We ran DFT (PBEsol) on Al2HfZr3C2 (space group P-3m1) and found that its formation energy is -0.72 eV/atom.
We ran DFT (PBEsol) on Yb4Bi2O (space group I4/mmm) and found that its formation energy is -1.75 eV/atom.
When Pt5Pd (space group C2/m) is calculated with DFT (PBEsol), the formation energy is -0.02 eV/atom.
When C5FeTe5 (space group C2/c) is calculated with MS-PBEl (remark: doubtful: it includes the strain energy of another functional's geometry), the formation energy is 1.38 eV/atom.